Si(111) slab with H atoms on the remaining surface sites, band of the bend of SiH bonded to two Cl and Si (2 modes per cell) at the reacting site after the step SiH2Cl2(g) → SiHCl2* + H* (at two neighbouring top atoms (bare Si and bare Si)), cell area 1.2 nm² by PBEsol (remark: the product may have lower forms) => intensity-weighted average harmonic wavenumber 721 cm-1
α-cristobalite SiO2(101) with 4.9 single silanols per nm², band of the antisymmetric deformation of SiH3 bonded to O (2 modes per cell) at the reacting site after the step O-H* + SiH3(NiPr2) → O-SiH3* + HNiPr2, 1.6 nm² cell by r2SCAN+rVV10 (remark: such values missed their lab check in r2SCAN+rVV10; the product may have lower forms) => intensity-weighted average harmonic wavenumber 964 cm-1, harmonic wavenumber after deuteration (H → D) 695 cm-1